r2SCAN-L run on Zr4C3Si [P63/mmc] (remark: doubtful) finished: average DOS within approximately ±0.4 eV of the Fermi level = 0.216 states/eV per atom
MS1 run on Ba3LaAu4 [P4/mmm, tetragonal], neutral antisite La on the Ba sublattice (8-fold site), supercell of 32 atoms finished: average DOS within approximately ±0.4 eV of the Fermi level = 0.731 states/eV per atom
r2SCAN run on HfFeCo4 [F-43m, cubic], substitutional Al impurity at the Co site, site fraction 1/16 finished: average DOS within approximately ±0.4 eV of the Fermi level = 0.896 states/eV per atom, spin polarisation near the Fermi level = -54.09 %, net magnetic moment of the simulation cell (spin only) = 33.1 Bohr magnetons, largest single-site spin moment (m_max) = 3.094 Bohr magnetons
r2SCAN run on ordered Sr0.5Ca0.5RuO3 [Amm2, orthorhombic], substitutional P impurity at the O site (site 2 of 4), site fraction 1/18 finished: average DOS within approximately ±0.4 eV of the Fermi level = 0.628 states/eV per atom
LDA run on K2PdNiH6 [P-3m1] finished: average DOS within approximately ±0.4 eV of the Fermi level = 0.102 states/eV per atom
PBEsol run on CoAgCu6 [P4/mmm, tetragonal], neutral missing Co atom, supercell of 32 atoms finished: average DOS within approximately ±0.4 eV of the Fermi level = 0.648 states/eV per atom, spin polarisation near the Fermi level = -46.56 %, net magnetic moment of the simulation cell (spin only) = 2.848 Bohr magnetons, largest single-site spin moment (m_max) = 1.288 Bohr magnetons
r2SCAN+rVV10 run on Pd8InGa2 [Immm, orthorhombic], substitutional Ni impurity at the Pd site (next to 2 Ga, 2 In and 7 Pd), site fraction 1/24 finished: average DOS within approximately ±0.4 eV of the Fermi level = 0.438 states/eV per atom
PBEsol run on VMnIr2 [P4/mmm, tetragonal], substitutional Ru impurity at the Ir site, site fraction 1/16 (remark: doubtful) finished: average DOS within approximately ±0.4 eV of the Fermi level = 0.862 states/eV per atom, spin polarisation near the Fermi level = -24.93 %, net magnetic moment of the simulation cell (spin only) = 12.87 Bohr magnetons, largest single-site spin moment (m_max) = 2.138 Bohr magnetons
r2SCAN+rVV10 run on NbCrGaC [P63mc, hexagonal], substitutional Se impurity at the C site, site fraction 1/8 finished: average DOS within approximately ±0.4 eV of the Fermi level = 0.637 states/eV per atom
PBEsol run on CaNb2Ru3 [P4/mmm], Au substituting for Ru (14-fold site), 1 in 12 finished: average DOS within approximately ±0.4 eV of the Fermi level = 0.685 states/eV per atom
r2SCAN run on Au5Ag [Amm2, orthorhombic], neutral missing Au atom (site 2 of 5), supercell of 36 atoms finished: average DOS within approximately ±0.4 eV of the Fermi level = 0.290 states/eV per atom
vdW-DF-cx run on NiAs-type titanium monoselenide finished: average DOS within approximately ±0.4 eV of the Fermi level = 0.706 states/eV per atom
r2SCAN run on Pd5Au2Zn2 [C2/m, monoclinic], neutral missing Pd atom (next to 3 Au, 6 Pd and 3 Zn), supercell of 36 atoms finished: average DOS within approximately ±0.4 eV of the Fermi level = 0.457 states/eV per atom
LDA run on Ag9Zn2Ga [P4/mmm, tetragonal], neutral antisite Zn on the Ag sublattice (site 4 of 4), supercell of 24 atoms finished: average DOS within approximately ±0.4 eV of the Fermi level = 0.284 states/eV per atom
PBEsol run on Ti5NbIr6 [Immm, orthorhombic] finished: average DOS within approximately ±0.4 eV of the Fermi level = 0.607 states/eV per atom, shear modulus (VRH average) = 101.5 GPa, Hill-averaged Young's modulus = 268.8 GPa, Poisson's ratio (Hill) = 0.324, longitudinal sound speed in the polycrystalline material = 5.284 km/s, speed of sound (shear waves, polycrystal) = 2.696 km/s
rev-vdW-DF2 run on MgLaPd2Zn [I-4m2], neutral Mg-on-Zn antisite, 25-atom cell finished: average DOS within approximately ±0.4 eV of the Fermi level = 0.486 states/eV per atom
mBEEF run on TaWS4 [R3m, rhombohedral], substitutional Bi impurity at the S site (site 4 of 4), site fraction 1/16 finished: average DOS within approximately ±0.4 eV of the Fermi level = 0.266 states/eV per atom
r2SCAN+SOC run on V3GaC [Cmcm, orthorhombic], substitutional B impurity at the C site, site fraction 1/6 finished: average DOS within approximately ±0.4 eV of the Fermi level = 0.640 states/eV per atom
r2SCAN+SOC run on Zr4NbZn5 [P4/mmm, tetragonal] finished: average DOS within approximately ±0.4 eV of the Fermi level = 0.544 states/eV per atom
HSE06 run on Ra2ScPtO6 [Fm-3m], S substituting for O, 1 in 24 (remark: doubtful: the cell isn't fully relaxed) finished: average DOS within approximately ±0.4 eV of the Fermi level = 0.370 states/eV per atom
r2SCAN run on θ-tantalum mononitride [P-6m2, hexagonal], substitutional Re impurity at the Ta site, site fraction 1/18 finished: average DOS within approximately ±0.4 eV of the Fermi level = 0.139 states/eV per atom
HSE06 run on WRhPt14 [P4/mmm, tetragonal], neutral missing Pt atom (site 4 of 5), supercell of 32 atoms finished: average DOS within approximately ±0.4 eV of the Fermi level = 0.802 states/eV per atom
r2SCAN+rVV10+SOC run on ZrTiSn [P4/nmm] finished: average DOS within approximately ±0.4 eV of the Fermi level = 0.878 states/eV per atom
PBEsol run on PdAuIn2 [P4/mmm] (remark: doubtful) finished: average DOS within approximately ±0.4 eV of the Fermi level = 0.269 states/eV per atom
PBEsol run on NbNiSn [P63/mmc, hexagonal], substitutional Sb impurity at the Sn site, site fraction 1/12 finished: average DOS within approximately ±0.4 eV of the Fermi level = 0.864 states/eV per atom
PBEsol run on MoW2O8 [Amm2], V substituting for W (7-fold site), 1 in 6 finished: average DOS within approximately ±0.4 eV of the Fermi level = 0.257 states/eV per atom
r2SCAN+SOC run on Nb3S4 [P63/m, hexagonal] finished: average DOS within approximately ±0.4 eV of the Fermi level = 0.421 states/eV per atom
LDA run on TaCoSi [Pnma, orthorhombic], substitutional Ge impurity at the Si site, site fraction 1/8 finished: average DOS within approximately ±0.4 eV of the Fermi level = 0.483 states/eV per atom
r2SCAN run on Sc4AgCu2Zn [R-3m, rhombohedral] finished: average DOS within approximately ±0.4 eV of the Fermi level = 0.752 states/eV per atom
r2SCAN+SOC run on Zr5Ru [P4/mmm, tetragonal] finished: average DOS within approximately ±0.4 eV of the Fermi level = 1.062 states/eV per atom
PBEsol run on SrLaPt2P2 [P63/mmc, hexagonal], neutral missing La atom, supercell of 36 atoms finished: average DOS within approximately ±0.4 eV of the Fermi level = 0.456 states/eV per atom
HSE06 run on Ag9AuSn4 [P-1], close pair finished: average DOS within approximately ±0.4 eV of the Fermi level = 0.263 states/eV per atom